First-principles data

* BeHg4Se5(2 1 0) surface (#82), against: water: band alignment (HSE06, as a correction to r²SCAN+rVV10) HSE06 driving force for photocatalytic H₂ evolution at pH 7 -1.22 eV, depth of the valence band edge below the water oxidation level at pH 7 with the HSE06 hybrid functional 0.61 eV, lower of the HSE06 driving forces for hydrogen and oxygen evolution at pH 7 -1.22 eV
* tetragonal BiOBr (P4/nmm), (001) surface: band alignment (HSE06, as a correction to r²SCAN+rVV10) HSE06 driving force for photocatalytic H₂ evolution at pH 7 -0.55 eV, depth of the valence band edge below the water oxidation level at pH 7 with the HSE06 hybrid functional 2.33 eV, minimum HSE06 band-edge margin of the lowest-energy surface for straddling the water redox potentials at neutral pH -0.55 eV
* O3Rb2Sn2(0001) surface (#166): band alignment (HSE06, as a correction to r²SCAN+rVV10) HSE06 driving force for photocatalytic H₂ evolution at pH 7 2.98 eV, depth of the valence band edge below the water oxidation level at pH 7 with the HSE06 hybrid functional -2.66 eV, minimum HSE06 band-edge margin of the lowest-energy surface for straddling the water redox potentials at neutral pH -2.66 eV
* CuPt-ordered Ga0.5Al0.5As(01-18) surface (#160): band alignment (HSE06, as a correction to r²SCAN+rVV10) HSE06 driving force for photocatalytic H₂ evolution at pH 7 0.27 eV, depth of the valence band edge below the water oxidation level at pH 7 with the HSE06 hybrid functional 0.28 eV, minimum HSE06 band-edge margin of the lowest-energy surface for straddling the water redox potentials at neutral pH 0.27 eV
* InLiSe4Sn(1 0 0) surface (#82): band alignment (HSE06, as a correction to r²SCAN+rVV10) (remark: about 0.4 eV more on a face of like energy) HSE06 driving force for photocatalytic H₂ evolution at pH 7 -0.71 eV, minimum HSE06 band-edge margin of the lowest-energy surface for straddling the water redox potentials at neutral pH -0.71 eV
* α-niobium dioxide(1 0 0) surface: band alignment (HSE06, as a correction to r²SCAN+rVV10) HSE06 driving force for photocatalytic H₂ evolution at pH 7 0.47 eV, depth of the valence band edge below the water oxidation level at pH 7 with the HSE06 hybrid functional -0.19 eV, minimum HSE06 band-edge margin of the lowest-energy surface for straddling the water redox potentials at neutral pH -0.19 eV
* BiTaO4 (bismuth tantalate) (#52), (0 1 0)-oriented surface: band alignment (HSE06, as a correction to r²SCAN+rVV10) HSE06 driving force for photocatalytic H₂ evolution at pH 7 2.62 eV, depth of the valence band edge below the water oxidation level at pH 7 with the HSE06 hybrid functional 0.69 eV, minimum HSE06 band-edge margin of the lowest-energy surface for straddling the water redox potentials at neutral pH 0.69 eV
* Ga4SnSb2Te (I-42m), (110) surface: band alignment (HSE06, as a correction to r²SCAN+rVV10) HSE06 driving force for photocatalytic H₂ evolution at pH 7 0.04 eV, depth of the valence band edge below the water oxidation level at pH 7 with the HSE06 hybrid functional -0.50 eV, minimum HSE06 band-edge margin of the lowest-energy surface for straddling the water redox potentials at neutral pH -0.50 eV